Calculated properties

Ge diffusing by the vacancy mechanism in AlRh (Pm-3m, no. 221) (occupying the Al lattice site, associated with a missing Al atom) was studied in optB86b-vdW on r²SCAN geometries (remark: not checked against measurements), where its solute-vacancy binding energy (positive if they attract) equals 0.37 eV.
Rh diffusing by the vacancy mechanism in NbC (Fm-3m, no. 225) (occupying the C lattice site, associated with a missing C atom) was studied in DFT (r2SCAN) (remark: not checked against measurements), where its solute-vacancy binding energy (positive if they attract) equals -0.01 eV.
Re diffusing by the vacancy mechanism in AlTi₂N (P6₃/mmc, no. 194) (occupying the Al lattice site, associated with a missing Al atom) was studied in PBEsol on r²SCAN geometries (remark: not checked against measurements), where its solute-vacancy binding energy (positive if they attract) equals 0.02 eV.